Relaxed structures from a DFT study of CF3CHO adsorbed on Rh(100)

They can include metastable forms and reference structures, such as a clean host or a free molecule. Learned potentials proposed many of the starting structures, and made any amorphous part.

A slab (C2F3HORh80), relaxed in rev-vdW-DF2 with the first 48 atoms held:
87
Lattice="10.7803 0 0 0 10.7803 0 0 0 25" pbc="T T F"
Rh 0 0 6
Rh 2.695 0 6
Rh 5.39 0 6
Rh 8.085 0 6
Rh 0 2.695 6
Rh 2.695 2.695 6
Rh 5.39 2.695 6
Rh 8.085 2.695 6
Rh 0 5.39 6
Rh 2.695 5.39 6
Rh 5.39 5.39 6
Rh 8.085 5.39 6
Rh 0 8.085 6
Rh 2.695 8.085 6
Rh 5.39 8.085 6
Rh 8.085 8.085 6
Rh 1.347 1.347 7.906
Rh 4.043 1.347 7.906
Rh 6.738 1.347 7.906
Rh 9.433 1.347 7.906
Rh 1.347 4.043 7.906
Rh 4.043 4.043 7.906
Rh 6.738 4.043 7.906
Rh 9.433 4.043 7.906
Rh 1.347 6.738 7.906
Rh 4.043 6.738 7.906
Rh 6.738 6.738 7.906
Rh 9.433 6.738 7.906
Rh 1.347 9.433 7.906
Rh 4.043 9.433 7.906
Rh 6.738 9.433 7.906
Rh 9.433 9.433 7.906
Rh 0 0 9.811
Rh 2.695 0 9.811
Rh 5.39 0 9.811
Rh 8.085 0 9.811
Rh 0 2.695 9.811
Rh 2.695 2.695 9.811
Rh 5.39 2.695 9.811
Rh 8.085 2.695 9.811
Rh 0 5.39 9.811
Rh 2.695 5.39 9.811
Rh 5.39 5.39 9.811
Rh 8.085 5.39 9.811
Rh 0 8.085 9.811
Rh 2.695 8.085 9.811
Rh 5.39 8.085 9.811
Rh 8.085 8.085 9.811
Rh 4.042 1.346 11.73
Rh 6.734 1.347 11.733
Rh 9.441 1.336 11.736
Rh 1.355 1.351 11.732
Rh 1.349 4.04 11.727
Rh 4.043 4.044 11.728
Rh 6.737 4.043 11.726
Rh 9.429 4.046 11.724
Rh 1.347 6.728 11.732
Rh 6.736 6.738 11.729
Rh 4.027 6.753 11.745
Rh 9.448 6.756 11.75
Rh 1.341 9.429 11.734
Rh 4.043 9.434 11.726
Rh 6.735 9.436 11.733
Rh 9.428 9.431 11.732
Rh 10.776 2.719 13.547
Rh 10.777 5.378 13.55
Rh 5.374 0.006 13.556
Rh 8.066 0.004 13.553
Rh 10.73 0.06 13.605
Rh 2.701 2.691 13.556
Rh 5.387 2.696 13.553
Rh 8.082 2.698 13.553
Rh 2.699 5.372 13.552
Rh 5.39 5.387 13.554
Rh 8.083 5.389 13.555
Rh 2.75 8.068 13.618
Rh 5.402 8.085 13.552
Rh 8.076 8.086 13.554
Rh 10.745 8.066 13.619
Rh 2.66 10.758 13.621
O 1.383 8.608 15.112
C 1.513 9.988 15.214
H 0.45 10.467 15.377
C 2.199 10.355 16.542
F 3.443 9.833 16.633
F 2.289 0.92 16.675
F 1.49 9.891 17.601

A slab (C2F3HORh80), relaxed in rev-vdW-DF2 with the first 48 atoms held:
87
Lattice="10.7803 0 0 0 10.7803 0 0 0 25" pbc="T T F"
Rh 0 0 6
Rh 2.695 0 6
Rh 5.39 0 6
Rh 8.085 0 6
Rh 0 2.695 6
Rh 2.695 2.695 6
Rh 5.39 2.695 6
Rh 8.085 2.695 6
Rh 0 5.39 6
Rh 2.695 5.39 6
Rh 5.39 5.39 6
Rh 8.085 5.39 6
Rh 0 8.085 6
Rh 2.695 8.085 6
Rh 5.39 8.085 6
Rh 8.085 8.085 6
Rh 1.347 1.347 7.906
Rh 4.043 1.347 7.906
Rh 6.738 1.347 7.906
Rh 9.433 1.347 7.906
Rh 1.347 4.043 7.906
Rh 4.043 4.043 7.906
Rh 6.738 4.043 7.906
Rh 9.433 4.043 7.906
Rh 1.347 6.738 7.906
Rh 4.043 6.738 7.906
Rh 6.738 6.738 7.906
Rh 9.433 6.738 7.906
Rh 1.347 9.433 7.906
Rh 4.043 9.433 7.906
Rh 6.738 9.433 7.906
Rh 9.433 9.433 7.906
Rh 0 0 9.811
Rh 2.695 0 9.811
Rh 5.39 0 9.811
Rh 8.085 0 9.811
Rh 0 2.695 9.811
Rh 2.695 2.695 9.811
Rh 5.39 2.695 9.811
Rh 8.085 2.695 9.811
Rh 0 5.39 9.811
Rh 2.695 5.39 9.811
Rh 5.39 5.39 9.811
Rh 8.085 5.39 9.811
Rh 0 8.085 9.811
Rh 2.695 8.085 9.811
Rh 5.39 8.085 9.811
Rh 8.085 8.085 9.811
Rh 1.352 1.346 11.732
Rh 6.737 1.348 11.726
Rh 9.439 1.343 11.734
Rh 4.046 1.351 11.733
Rh 1.338 4.03 11.737
Rh 4.046 4.042 11.734
Rh 6.738 4.042 11.73
Rh 9.425 4.046 11.732
Rh 1.351 6.741 11.723
Rh 4.044 6.738 11.726
Rh 6.738 6.739 11.728
Rh 9.432 6.735 11.727
Rh 4.044 9.433 11.729
Rh 6.753 9.448 11.745
Rh 9.433 9.423 11.732
Rh 1.333 9.451 11.749
Rh 0.005 5.413 13.547
Rh 0.003 8.073 13.55
Rh 2.704 0 13.554
Rh 5.379 -0.001 13.552
Rh 2.714 2.699 13.553
Rh 5.407 2.701 13.556
Rh 8.121 2.672 13.622
Rh 0.05 2.754 13.606
Rh 2.698 5.393 13.553
Rh 5.393 5.391 13.553
Rh 8.079 5.386 13.556
Rh 2.697 8.084 13.555
Rh 5.39 8.082 13.554
Rh 8.081 8.067 13.551
Rh 0.036 10.76 13.619
Rh 8.03 10.762 13.618
O 9.398 0.52 15.11
C 9.268 1.9 15.212
H 10.333 2.378 15.375
C 8.587 2.267 16.543
F 7.341 1.752 16.636
F 8.504 3.612 16.68
F 9.295 1.797 17.599

A slab (C2F3HORh80), relaxed in rev-vdW-DF2 with the first 48 atoms held:
87
Lattice="10.7803 0 0 0 10.7803 0 0 0 25" pbc="T T F"
Rh 0 0 6
Rh 2.695 0 6
Rh 5.39 0 6
Rh 8.085 0 6
Rh 0 2.695 6
Rh 2.695 2.695 6
Rh 5.39 2.695 6
Rh 8.085 2.695 6
Rh 0 5.39 6
Rh 2.695 5.39 6
Rh 5.39 5.39 6
Rh 8.085 5.39 6
Rh 0 8.085 6
Rh 2.695 8.085 6
Rh 5.39 8.085 6
Rh 8.085 8.085 6
Rh 1.347 1.347 7.906
Rh 4.043 1.347 7.906
Rh 6.738 1.347 7.906
Rh 9.433 1.347 7.906
Rh 1.347 4.043 7.906
Rh 4.043 4.043 7.906
Rh 6.738 4.043 7.906
Rh 9.433 4.043 7.906
Rh 1.347 6.738 7.906
Rh 4.043 6.738 7.906
Rh 6.738 6.738 7.906
Rh 9.433 6.738 7.906
Rh 1.347 9.433 7.906
Rh 4.043 9.433 7.906
Rh 6.738 9.433 7.906
Rh 9.433 9.433 7.906
Rh 0 0 9.811
Rh 2.695 0 9.811
Rh 5.39 0 9.811
Rh 8.085 0 9.811
Rh 0 2.695 9.811
Rh 2.695 2.695 9.811
Rh 5.39 2.695 9.811
Rh 8.085 2.695 9.811
Rh 0 5.39 9.811
Rh 2.695 5.39 9.811
Rh 5.39 5.39 9.811
Rh 8.085 5.39 9.811
Rh 0 8.085 9.811
Rh 2.695 8.085 9.811
Rh 5.39 8.085 9.811
Rh 8.085 8.085 9.811
Rh 1.346 1.347 11.728
Rh 4.044 1.349 11.732
Rh 6.736 1.349 11.731
Rh 9.435 1.346 11.726
Rh 1.354 4.038 11.725
Rh 9.429 4.04 11.725
Rh 1.345 6.738 11.725
Rh 4.037 6.737 11.739
Rh 6.743 6.738 11.742
Rh 9.434 6.739 11.728
Rh 1.347 9.435 11.727
Rh 4.043 9.434 11.735
Rh 6.738 9.432 11.737
Rh 9.429 9.431 11.73
Rh 4.056 4.053 11.754
Rh 6.721 4.056 11.755
Rh 0.004 5.39 13.549
Rh 2.68 8.092 13.547
Rh 2.693 0.002 13.554
Rh 8.089 0.009 13.552
Rh 0 2.699 13.553
Rh 2.693 2.689 13.555
Rh 5.391 2.671 13.561
Rh 8.09 2.688 13.553
Rh 2.669 5.385 13.551
Rh 5.399 5.388 13.648
Rh 8.116 5.376 13.552
Rh 0.001 8.086 13.552
Rh 5.392 8.077 13.613
Rh 8.103 8.096 13.562
Rh 0 10.778 13.555
Rh 5.389 10.777 13.559
O 5.451 6.004 15.539
C 5.292 7.341 15.584
H 4.253 7.664 15.834
F 7.574 7.784 16.247
C 6.259 8.009 16.559
F 6.073 9.351 16.6
F 6.082 7.538 17.815

A slab (C2F3HORh80), relaxed in rev-vdW-DF2 with the first 48 atoms held:
87
Lattice="10.7803 0 0 0 10.7803 0 0 0 25" pbc="T T F"
Rh 0 0 6
Rh 2.695 0 6
Rh 5.39 0 6
Rh 8.085 0 6
Rh 0 2.695 6
Rh 2.695 2.695 6
Rh 5.39 2.695 6
Rh 8.085 2.695 6
Rh 0 5.39 6
Rh 2.695 5.39 6
Rh 5.39 5.39 6
Rh 8.085 5.39 6
Rh 0 8.085 6
Rh 2.695 8.085 6
Rh 5.39 8.085 6
Rh 8.085 8.085 6
Rh 1.347 1.347 7.906
Rh 4.043 1.347 7.906
Rh 6.738 1.347 7.906
Rh 9.433 1.347 7.906
Rh 1.347 4.043 7.906
Rh 4.043 4.043 7.906
Rh 6.738 4.043 7.906
Rh 9.433 4.043 7.906
Rh 1.347 6.738 7.906
Rh 4.043 6.738 7.906
Rh 6.738 6.738 7.906
Rh 9.433 6.738 7.906
Rh 1.347 9.433 7.906
Rh 4.043 9.433 7.906
Rh 6.738 9.433 7.906
Rh 9.433 9.433 7.906
Rh 0 0 9.811
Rh 2.695 0 9.811
Rh 5.39 0 9.811
Rh 8.085 0 9.811
Rh 0 2.695 9.811
Rh 2.695 2.695 9.811
Rh 5.39 2.695 9.811
Rh 8.085 2.695 9.811
Rh 0 5.39 9.811
Rh 2.695 5.39 9.811
Rh 5.39 5.39 9.811
Rh 8.085 5.39 9.811
Rh 0 8.085 9.811
Rh 2.695 8.085 9.811
Rh 5.39 8.085 9.811
Rh 8.085 8.085 9.811
Rh 4.049 1.347 11.729
Rh 9.432 1.339 11.728
Rh 1.339 1.355 11.737
Rh 1.343 4.042 11.733
Rh 4.04 4.043 11.731
Rh 6.736 4.042 11.731
Rh 9.424 4.046 11.742
Rh 1.339 6.73 11.74
Rh 4.031 6.741 11.729
Rh 6.731 6.742 11.716
Rh 9.436 6.735 11.735
Rh 1.348 9.427 11.728
Rh 4.042 9.434 11.727
Rh 6.734 9.445 11.726
Rh 9.434 9.428 11.728
Rh 6.762 1.374 11.763
Rh 2.71 2.691 13.547
Rh 5.368 5.399 13.543
Rh 8.04 5.437 13.538
Rh 8.078 8.103 13.542
Rh 0.008 10.754 13.545
Rh 5.392 0.002 13.557
Rh 0.057 2.644 13.586
Rh 5.388 2.703 13.561
Rh 8.082 2.717 13.649
Rh 2.683 5.391 13.557
Rh 0.001 8.071 13.564
Rh 2.692 8.084 13.554
Rh 5.388 8.087 13.551
Rh 2.699 10.776 13.553
Rh 8.089 10.774 13.556
Rh 10.718 5.368 13.664
O 9.618 3.146 15.188
C 10.109 4.421 15.464
H 0.332 4.346 15.932
F 7.932 5.273 16.125
C 9.253 5.162 16.485
F 9.722 6.41 16.703
F 9.257 4.513 17.674
